Calculated properties

* ZnPt<sub>2</sub>Hf in P4/mmm, No. 123: DFT-LDA density of electronic states g(E) within roughly 0.2 eV on either side of the Fermi level 0.565 states/eV per atom
* Ca<sub>2</sub>Zn<sub>2</sub>SiGa in P-6m2, No. 187: HSE density of electronic states g(E) within roughly 0.2 eV on either side of the Fermi level 0.414 states/eV per atom